Simulation summary

When Co2Al9 in P21/c is calculated with DFT-r2SCAN, the TDDFT reflectance at 58.4 nm is 5.1 %, the TDDFT reflectance at 30.4 nm is 0.20 %, the 1/α at 58.4 nm (TDDFT) is 53.4 nm and the 1/α at 30.4 nm (TDDFT) is 90.8 nm.

We ran DFT-r2SCAN on Re$_{6}$RuOs in P$\bar{6}$m2, #187 and found that its TDDFT reflectance at 58.4 nm is 48.2 %, its TDDFT reflectance at 30.4 nm is 0.44 %, its 1/α at 58.4 nm (TDDFT) is 3.8 nm and its 1/α at 30.4 nm (TDDFT) is 32.9 nm.

We ran DFT-r2SCAN on V$_{5}$P$_{9}$ in Cm, #8 and found that its TDDFT reflectance at 58.4 nm is 38.7 %, its TDDFT reflectance at 30.4 nm is 0.15 %, its 1/α at 58.4 nm (TDDFT) is 12.2 nm and its 1/α at 30.4 nm (TDDFT) is 52.2 nm.

We ran DFT-r2SCAN on WRe$_{6}$Ru in P$\bar{6}$m2, #187 and found that its TDDFT reflectance at 58.4 nm is 48.4 %, its TDDFT reflectance at 30.4 nm is 0.30 %, its 1/α at 58.4 nm (TDDFT) is 4.0 nm and its 1/α at 30.4 nm (TDDFT) is 28.4 nm.